First-principles data

* otherwise clean Si(001)-(2×1) surface, reaction CH3* + H* → CH4(g) (recombinative desorption) at the two atoms of one dimer (Si-CH3 and Si-H), slab model with a 2.36 nm² lateral cell: r2SCAN+rVV10 ΔZPE of reaction (to separated products) -0.01 eV
* H-terminated Si0.5Ge0.5(100)-(2×1) surface with one H per dimer atom, etch step F2(g) → 2 F (together on the site's own Si), with the surface's Ge-Si and Si-H parted (the first reaction of F2 near the Si-Ge dimer bond of (*Ge)2(*GeH)SiH), starting geometry around one Ge atom: Ge-H bond of 1.54 Å, Ge-Si bonds of 2.40, 2.41 and 2.44 Å, in a cell of 1.22 nm²: r2SCAN+rVV10 (remark: one random arrangement of the alloy; other bonds change too) zero-point vibrational energy correction to the reaction energy, separated reactants to product 0.06 eV